Calculated properties

Q: What does DFT-r2SCAN give for orthorhombic Al2AuSc (Cmcm)?
A: The modulus of rigidity is 61.1 GPa, the elastic modulus is 155 GPa, the ν is 0.27, the crystal density is 6.90 g/cc, the hydrostatic bulk modulus is 112 GPa and the A^U is 0.55.

Task: estimate the DFT-r2SCAN result for tetragonal Al4Ir3La2Pd (P-4m2).
Answer: average Bader charge of La 1.61 e, average Bader charge of Ir -2.99 e, average Bader charge of Pd -1.44 e and average Bader charge of Al 1.80 e

Q: What does DFT-r2SCAN give for hexagonal Ga3Ti3V2 (P63/mcm)?
A: The NN V–V separation is 2.54 Å and the shortest Ti–Ga distance is 2.61 Å.

Task: estimate the r²SCAN+rVV10 result for monoclinic As2La6PS3 (C2/m).
Answer: C46 -11.0 GPa

Task: estimate the DFT-r2SCAN result for hexagonal Ba5Cl2O9Ru2 (P63/mmc).
Answer: total magnetic moment per atom 0.00 μ_B/atom

Q: What does DFT-r2SCAN give for YVNi2Sn2 (Pmn21)?
A: The per-atom electron population of the occupied Sn(5s) states is 1.4, the Sn 5s-band center vs. VBM (occupied states) is -7.61 eV, the per-atom electron population of the occupied Sn(5p) states is 3.1 and the Sn 5p-band center vs. VBM (occupied states) is -2.49 eV.

Q: What does DFT-r2SCAN give for Hf5Mn4Ga (P4/mmm)?
A: The Fermi-level density of states g(EF) in the presence of SOC is 0.70 per eV per atom.

Q: What does DFT-r2SCAN give for Cs3RhF7 (P4/mbm)?
A: The formation energy is -2.55 eV/atom.